crystal  space group  case  functional  result
LiInGeO4  Pnma  holes  HSE06+SOC  Seebeck coefficient at 300 K (doping 1e+18 per cm³) 667 μV/K; Seebeck coefficient at 300 K (doping 1e+19 per cm³) 469 μV/K; Seebeck coefficient at 300 K (doping 1e+20 per cm³) 273 μV/K; Seebeck coefficient at 300 K (doping 1e+21 per cm³) 110 μV/K
ordered ScSe₀.₂₅S₀.₇₅  P6₃/mmc, #194  -  r2SCAN  electron phonon coupling lambda 0.37; three lowest branches share of lambda 15 %; superconducting temperature 0.19 K; superconducting temperature anisotropic 0.22 K; superconducting temperature by McMillan's formula 0.21 K; superconducting temperature by Allen and Dynes formula 0.22 K
CaSn₃  Pm-3m, #221  -  PBEsol+SOC  plasma energy 4.8 eV; root mean square Fermi speed 0.89 ×10⁶ m/s; states of both spins at Fermi level 0.28 per eV per atom; electron phonon coupling lambda 0.43; transport electron phonon coupling 0.42; phonon energy below which half of the transport coupling lies 9.9 meV
ZnInPS  R3m, #160  -  HSE06+SOC  undoped Seebeck coefficient (900 K) -490 μV/K